Computed values

G0W0 from HSE06 predicts that K2Fe4O7 (space group P-31m) has a minimum spin-conserving direct band gap (HSE06+G0W0) of 4.15 eV, a CBM spin splitting ΔE_CBM (G₀W₀/HSE06) of 0.00 eV, a bandgap from single-shot GW on top of HSE06 of 4.07 eV and a valence band edge spin splitting (HSE06+G0W0) of 0.00 eV. In experiments on it, the optical gap is 1.44 eV (powder, UV-visible diffuse reflectance).